Zn₂AuAlS₄ (I4̄2m) by HSE06 => computed E_gap 2.49 eV
Mg₂InSbO₆ (R3) by HSE06 => computed E_gap 4.47 eV
B₈O (Cm) by HSE06 => computed E_gap 3.15 eV
BiOF (Pbcm) by r2SCAN => computed E_gap 3.67 eV; vs measured: BiOF (matlockite (PbFCl) type, P4/nmm): band gap = 3.6 eV
Sm3Co2Ge4 (C2/m) by r2SCAN (remark: 4f levels left out) => computed E_gap 0.00 eV
Pr3Pt8Ga3 (C2/m) by r2SCAN (remark: 4f levels left out) => computed E_gap 0.00 eV
KZnScTe₃ (Cmcm) by HSE06 => computed E_gap 1.76 eV
NaAs (P212121) by HSE06 => computed E_gap 1.16 eV
Sr₈Cu₃In₄N₅ (Immm) by r2SCAN => computed E_gap 0.00 eV
Rb₂Cr₂O₇ (C2/c) by HSE06 => computed E_gap 4.32 eV
NaGeN (P6₃mc) by DD-r²SCANH with spin-orbit coupling => computed E_gap 3.08 eV
SrMn2P2 (I4/mmm) by HSE06 => computed E_gap 1.08 eV